AlH3* on Ru(0001) by rev-vdW-DF2 -> nearest-neighbour Al_ads–Ru_surf distance 2.55 Å, nearest-neighbour H_ads–Ru_surf distance 1.69 Å, d_max(Al-H) within the adsorbate 1.92 Å
Al(EtCp)Cl2 adsorbed on Al-terminated RuAl(100) by rev-vdW-DF2 -> nearest-neighbour Al_ads–Ru_surf distance 2.57 Å, shortest Al(adsorbate)–Al(surface) bond length 2.75 Å, nearest-neighbour C_ads–Al_surf distance 2.06 Å, nearest-neighbour Cl_ads–Al_surf distance 2.40 Å, d_max(C-C) within the adsorbate 1.57 Å, r(Al–C) within the adsorbate 2.00 Å